Computed values

V_O near the interfaces of a Hf0.5Zr0.5O2/SiO2 bilayer on Si(001), 0.1 Å into the amorphous Hf0.5Zr0.5O2 from interface 2, the first interface of SiO2 with Hf0.5Zr0.5O2 / HISS (remark: one site in one model; the defect moves or rebonds away from this site; includes a wider rearrangement of the stack; a lower structure may be missing; the same calculation in HSE06 missed its lab check) / (+2/0) charge transition level above the Si VBM: 1.39 eV
AlN(0001), with OH on three in four of the top Al atoms and H2O on the rest, surface O atom (bonded to H and Al; accepting an H bond from N, donating an H bond to O; level with the adsorbate-free surface's top heavy atom) beside reacted NH3 (turned into NH4 (with H from the slab, with no bond to the surface)), coverage 1.00 per nm² / PBEsol ΔSCF on r²SCAN+rVV10 geometries (remark: its lab check passed, but had no case like this; the slab has an unscreened polarization field; the surface is metastable, as it has a lower form; the slab's own field lowers the top's lines by roughly 0.55 eV against the substrate's; other products may be lower) / O 1s core ionization energy (relative to the vacuum level of the surface with no adsorbate, calibrated using one experimental peak): 536.00 eV
a shorted capacitor of polar (Pca21) Hf0.5Zr0.5O2 (001) between Ag(110) electrodes, 8 cation planes thick, ordered alloy, fcc Ag strained to fit the film, abrupt single-domain model, polarization counted from cubic fluorite, planes counted from the interface that the polarization points away from / r²SCAN+rVV10 (remark: not checked against measurements; the electrode is strained by up to 6.8%; an electrode reconstructed) / mean Bader charge per cation in cation plane 1: 2.60 e / mean Bader charge per cation in cation plane 2: 2.66 e / mean Bader charge per cation in cation plane 3: 2.67 e / mean Bader charge per cation in cation plane 4: 2.67 e / mean Bader charge per cation in cation plane 5: 2.67 e / mean Bader charge per cation in cation plane 6: 2.68 e
amorphous Ta2O5, one Kr atom, at one cell's lowest site, centred 2.34 Å from the nearest atom of the undisturbed glass, closest contact Kr to O 2.70 Å / r²SCAN+rVV10 (remark: not checked against measurements; a learned potential made the glass) / solution energy (relative to the free gas, negative if bound): 1.12 eV / E_sol(with ZPE) − E_sol(without ZPE): 0.02 eV
layered hexagonal Al0.75Sc0.25N, held flat, with Zr substituted on 6.25% of cation sites and 2.08% of cation sites left vacant for charge compensation, clamped to the wurtzite phase's (0001) plane at -1% biaxial strain, one quasi-random Al32Sc12Zr3N48 cell / r²SCAN+rVV10 / volume per cation: 20.77 Å^3 / c/a: 1.407 / mean in-plane stress (tensile positive): -26.6 GPa
an O vacancy holding one H in amorphous In-Mg oxide (In:Mg = 5:1), mean over sites / HSE06 + transition-state theory with r²SCAN prefactors (remark: a learned potential made the glass; not checked against measurements; in r2SCAN it would probably ionise first at some sites) / log10(k/s⁻¹) of the lowest-barrier metal-to-metal H hop at 100 °C, q = +1: -3.8 / log10(k/s⁻¹) of the lowest-barrier metal-to-metal H hop at 250 °C, q = +1: 0.9 / log10(k/s⁻¹) of the lowest-barrier metal-to-metal H hop at 400 °C, q = +1: 3.6
bare Co(0001), S atom (bonded to 3 Co of the surface) of reacted SOCl2 (split into S (on Co), O (on Co) and 2 × Cl (on Co)), coverage 1.19 per nm² / r²SCAN on r²SCAN+rVV10 geometries (remark: other products may be lower) / net Bader charge of the sulfur atom in the ground state: -0.59 e / atoms-in-molecules (AIM) charge on S with the core vacancy present and its charge counted: -0.52 e / ground-state local spin moment of S: 0.11 μB / spin magnetic moment localised on the sulfur site with the core-level vacancy present: 0.07 μB / Bader electrons gained by the adsorbate upon core-hole creation (overestimates the charge transfer): 0.95
amorphous InZnO_x (In/Zn = 1/2), O atom (bonded to 2 In and 2 Zn; 2.61 Å from the defect) at an O vacancy holding one H (charge -1; as H on metal; the missing O was bonded to 3 In and 1 Zn; nearest metals In at 2.2 Å, In at 2.2 Å, Zn at 2.3 Å, In at 2.3 Å and In at 3.1 Å) / r2SCAN meta-GGA (remark: such values missed their lab check; a learned potential made the glass; it may ionize in a larger cell; metals trap two of the electrons, and in HSE06 such forms are almost never as stable as charge +1) / ¹⁷O QCC (C_Q): 2.08 MHz / electric field gradient asymmetry parameter: 0.66
reaction 3 Rh(acac)3(g) + 4/3 Si3H8(g) → Rh3Si4(s) + 9 CH3CCH(g) + 9 CH2CO(g) + 5/6 H2(g) + 9 H2O(g), acac: acetylacetonate / RPBE//rev-vdW-DF2 (remark: this method missed its lab check, putting depositions too far uphill) / electronic contribution to the reaction energy: 16.21 eV / ΔG at 200 °C with each gas at 1 bar: -3.98 eV / ΔG at 300 °C with each gas at 1 bar: -7.84 eV / ΔG at 400 °C with each gas at 1 bar: -11.66 eV
amorphous InZnO_x (In/Zn = 1/5), Zn atom (bonded to 4 O; to 5 O without the defect; 2.55 Å from the defect) at interstitial H (charge -1; as a hydroxyl; nearest metals Zn at 2.5 Å, Zn at 2.5 Å, Zn at 2.6 Å, Zn at 2.7 Å and In at 2.9 Å) / r2SCAN meta-GGA (remark: such values missed their lab check; a learned potential made the glass; it may ionize in a larger cell; metals trap two of the electrons, and in HSE06 such forms are almost never as stable as charge +1; includes a lasting rearrangement of the glass) / C_Q (e²qQ/h) of ⁶⁷Zn: 33.8 MHz / electric field gradient asymmetry parameter: 0.63
bare Mo(110), ordered monolayer of the sulfonic acid C6H6O3S (R-SO3H → RSO3* + ½ H2, R = phenyl) / rev-vdW-DF2 (remark: not checked against measurements; a small difference, which magnifies errors) / ΔE per added molecule (3.58 → 4.09 molecules/nm², ΔE < 0 favorable): -3.7 eV / ΔE per added molecule (4.09 → 4.77 molecules/nm², ΔE < 0 favorable): -3.1 eV
WC (No. 187), WC-type structure, in uniaxial strain normal to (11-20), lateral lattice held / r2SCAN meta-GGA / Cauchy stress at 36% tensile strain: 74.8 GPa
La2Si2O7 in the amorphous state, reaction La-O + HBr → La-Br + H-O of one molecule with one La-O bond, at one 2.52 Å bond picked as typical, with the attacked La bonded to 8 O, and the leaving O to 1 Si and 3 La at angles of 96°, 113° and 125° to the bond / r²SCAN+rVV10 (remark: this method missed its lab check on reaction energies; a learned potential made the glass; other bonds change too; the search is unsure in glasses with a metal; the molecule falls apart with no barrier; the attacked bond doesn't fully break) / change in Gibbs free energy on reaction at 1 bar per gaseous species and 25 °C: 1.26 eV / change in Gibbs free energy on reaction at 1 bar per gaseous species and 400 °C: 1.87 eV / change in Gibbs free energy on reaction at 1 bar per gaseous species and 900 °C: 2.65 eV
ZrO2 in the amorphous state, reaction Zr-O + H2S → Zr-SH + H-O of one molecule with one Zr-O bond, at one 2.23 Å bond picked for a low transition state, with the attacked Zr bonded to 6 O, and the leaving O to 4 Zr at angles of 96°, 100° and 121° to the bond, with the molecule beside it, before it reacts / r²SCAN+rVV10 (remark: a learned potential made the glass; other bonds change too) / Bader charge on the attacked Zr atom: 2.64 e / q_Bader(leaving O): -1.36 e / Bader effective charge of the S atom originating from the molecule: 0.08 e / atoms-in-molecules (AIM) net charge of the transferred hydrogen: -0.08 e
amorphous mixed oxide of indium, gallium and zinc in the atomic proportions 2:1:2, O atom (bonded to 3 In and 1 Zn at 2.03 to 2.41 Å), defect-free, quenched sample 6 / LAK on r²SCAN geometries (remark: such values missed their lab check; a learned potential made the glass) / ¹⁷O QCC (C_Q): 2.03 MHz
α-cristobalite SiO2(101) with 4.9 Q³ silanols/nm², N atom (in a molecule with no bond to the surface; bonded to 2 H and C; accepting an H bond from O, donating an H bond to O) of intact adsorbed ethylenediamine, coverage 0.61 per nm² / PBEsol ΔSCF on r²SCAN+rVV10 geometries (remark: not checked against measurements) / core-level N 1s binding-energy shift (relative to N bonded to 2 H and C in gaseous ethylenediamine, a mean over 2 such atoms): 0.34 eV